Calculated properties

| compound | space group | case | theory | d_max from N to its first coordination shell [Å] | relative change in the (001) interplanar spacing [%] |
|---|---|---|---|---|---|
| monoclinic InN4Sc3 | C2/m | +1.5% biaxial strain parallel to (001) | GGA-PBE | 2.378 | -0.960 |